DFT results

Mn2Co8Al5In (P2/m) was studied in r2SCAN meta-GGA, where its D(E) averaged from about 0.4 eV below to about 0.4 eV above E_F equals 0.559 states/eV per atom, its spin polarization around the Fermi energy equals 20.11 %, its largest local magnetic moment (spin contribution) equals 3.318 μB and its E_mix (ref. MnCo4In3 and MnCo4Al3, both R-3m) equals 35.44 meV atom⁻¹.
A film, in (110) orientation, of Au1 Mg1 Y2 (ca. 8 Å thick, outermost gold exchanged for mercury) was studied in HSE06 hybrid DFT, where its work function equals 3.91 eV.
A fluorine substitutional on nitrogen (site 2 of 6) in Hf1 N6 Ti4 Zr1 (P3m1, trigonal) (1-in-24 replacement) was studied in r2SCAN meta-GGA, where its D(E) averaged from about 0.4 eV below to about 0.4 eV above E_F equals 0.399 states/eV per atom.
tetragonal CePdAl3 was studied in PET-OMat-S (machine-learned potential), where its elastic constant C44 equals 46.00 GPa, its VRH Poisson's ratio equals 0.291, its longitudinal wave velocity of the polycrystalline aggregate equals 5.078 km/s, its shear sound speed (polycrystalline) equals 2.758 km/s and its θ_D from elastic constants equals 338.7 K.
Within r2SCAN meta-GGA, ordered Ba1.5Sr0.5SnO4 (Amm2, orthorhombic) (remark: doubtful) is found to have a directional harmonic mean hole mass ⟨1/m_h*⟩⁻¹ of 1.502 m0.
A zirconium substitutional on gadolinium in Ga4 Gd1 Ni1 (P21/m, monoclinic) (1-in-4 replacement) was studied in DFT (PBEsol), where its D(E) averaged from about 0.4 eV below to about 0.4 eV above E_F equals 0.391 states/eV per atom, its spin polarization around the Fermi energy equals -18.51 %, its total spin magnetic moment of the cell equals 20.93 μB and its largest local magnetic moment (spin contribution) equals 6.904 μB.
Within HSE06 hybrid DFT, F5 Mn1 Rb2 (P4/mmm, tetragonal) (remark: not the ground state) is found to have a calculated electronic band gap of 3.07 eV.
magnesium aluminium oxide spinel was studied in HSE06 hybrid DFT, where its calculated widest band gap in the vicinity of the Fermi level equals 7.206 eV and its calculated HOMO-LUMO gap equals 7.206 eV.
Within r2SCAN meta-GGA, an iron substitutional on nickel in Ni1 Ru2 Sc3 (P4/mmm, tetragonal) (1-in-4 replacement) is found to have a lattice constant a of 3.222 Å, a c-axis lattice parameter of 9.370 Å, a ⟨d⟩ from the doped site to its 14 NNs of 2.950 Å and a change in average atomic volume of 0.990 %.
Within DFT (PBEsol), Ag1 Ba2 Bi2 Li1 S2 Se4 (Amm2, orthorhombic) is found to have a m_e* of 0.31 m0.
The (010) surface plane of Al1 Au2 (Cmc21, orthorhombic) (d_slab = 17.7 Å) was studied in r2SCAN+D3(BJ), where its specific surface energy equals 1.56 J/m².
CeLuGa2O6 (R32) was studied in DFT (PBEsol), where its ΔE_f equals -2.66 eV atom⁻¹.
Within DFT (PBEsol), SrLa4 (I4/mmm) is found to have a V/N of 36.7 A^3/atom.
Within DFT (PBEsol), the (100) surface of CoPd3 (I4/mmm) (5.7 Å film) is found to have a D(E) averaged from about 0.2 eV below to about 0.2 eV above E_F of 1.484 states/eV per atom, a spin polarization around the Fermi energy of -63.56 % and a largest local magnetic moment (spin contribution) of 2.196 μB.
A zinc substitutional on lithium (4-fold site) in ordered K0.4Li0.6I (C2/m, monoclinic) (1-in-9 replacement) was studied in PBEsol+D3(BJ) (remark: doubtful: it includes the strain energy of another functional's geometry), where its substitution energy E_sub equals 3.33 eV.
Within r2SCAN meta-GGA, a neutral nitrogen vacancy (site 3 of 8) in ordered In0.5Ga0.125Al0.375N (Cm, monoclinic) (32 atoms per supercell, pure elements as reference) is found to have a defect formation energy of 4.21 eV.
Within optPBE-vdW, a platinum substitutional on copper in distrontium copper trioxide (Immm, orthorhombic) (1-in-5 replacement) is found to have a D(E) averaged from about 0.4 eV below to about 0.4 eV above E_F of 0.141 states/eV per atom.
Cd1 P1 Sb1 (C2, monoclinic) was studied in DFT (PBEsol), where its arithmetic mean of the Voigt and Reuss shear moduli equals 20.16 GPa, its isotropic Young's modulus in the Voigt–Reuss–Hill (VRH) scheme equals 51.80 GPa, its VRH Poisson's ratio equals 0.285, its longitudinal wave velocity of the polycrystalline aggregate equals 3.431 km/s and its shear sound speed (polycrystalline) equals 1.882 km/s.
Within DFT (PBEsol), the (010) surface plane of Co3 O6 Rb1 (C2/m, monoclinic) (d_slab = 16.8 Å) is found to have a specific surface energy of 1.18 J/m².
Within DFT (PBEsol), a neutral lithium vacancy in Cs1 Li1 Mg1 S2 (I-4m2, tetragonal) (25-site supercell) is found to have a total spin magnetic moment of the cell of 0.999 μB and a largest local magnetic moment (spin contribution) of 0.104 μB.
EuGe2-type barium silicide was studied in HSE12s, where its D(E) averaged from about 0.4 eV below to about 0.4 eV above E_F equals 0.233 states/eV per atom.
A germanium substitutional on arsenic in As1 Ba1 H1 Mg1 (P3m1, trigonal) (1-in-9 replacement) was studied in r2SCAN meta-GGA, where its calculated widest band gap in the vicinity of the Fermi level equals 1.150 eV and its calculated HOMO-LUMO gap equals 0.635 eV.
Within r2SCAN meta-GGA, a neutral Ge vacancy in Hf5Ge3N (P63/mcm) (36-atom cell) is found to have an avg. 1NN radial relaxation around the defect (+ outward, − inward) of -0.023 Å and a maximum host-atom displacement of 0.111 Å.
Within BEEF-vdW, neutral antisite copper on the zinc sublattice in Cu2 Ga1 Te4 Zn1 (I-42m, tetragonal) (32-site supercell) is found to have a D(E) averaged from about 0.4 eV below to about 0.4 eV above E_F of 0.474 states/eV per atom.
The (110) surface plane of Ge1 O4 Ti1 (C2/m, monoclinic) (d_slab = 3.5 Å) was studied in DFT (PBEsol), where its ionization potential (IP) equals 7.75 eV.
Within PET-MAD-S 1.6 (machine-learned potential), the (11-20) surface plane of As1 C2 Hf4 In1 (P-6m2, hexagonal) (d_slab = 6.7 Å) is found to have a specific surface energy of 2.30 J/m².
Within r2SCAN+rVV10, V substituting for Co in CsCl-type CoSi (Pm-3m) (1 in 16) is found to have a D(E) averaged from about 0.4 eV below to about 0.4 eV above E_F of 0.265 states/eV per atom, a spin polarization around the Fermi energy of -0.90 %, a total spin magnetic moment of the cell of 11.81 μB and a largest local magnetic moment (spin contribution) of 0.953 μB.
ordered Ga0.75Al0.25P0.5Sb0.5 (R3m, rhombohedral) was studied in SevenNet-0 (machine-learned potential), where its elastic constant C44 equals 12.54 GPa, its VRH Poisson's ratio equals 0.340, its Vickers hardness H_V from an empirical formula equals 2.546 GPa, its longitudinal wave velocity of the polycrystalline aggregate equals 3.942 km/s, its shear sound speed (polycrystalline) equals 1.940 km/s and its θ_D from elastic constants equals 221.5 K.
Within r2SCAN meta-GGA, a sheet of TiNbMoS6 (remark: doubtful: the cell and its end members may not have kept one structure) is found to have a ΔE_mix vs. isostructural 2D Ti2MoS6 and 2D Nb2MoS6 of 14.59 meV atom⁻¹.
Within DFT (PBEsol), Mg1 Pb1 S2 (C2/m, monoclinic) is found to have an incompressibility of 65 GPa.
Ga6 In1 Sb7 (P1, triclinic) was studied in HISS+SOC (remark: doubtful: the cell isn't fully relaxed), where its calculated widest band gap in the vicinity of the Fermi level equals 0.944 eV and its calculated HOMO-LUMO gap equals 0.944 eV.
CuAsO4 (C2/c) was studied in DFT (PBEsol), where its ΔE_f equals -0.89 eV atom⁻¹.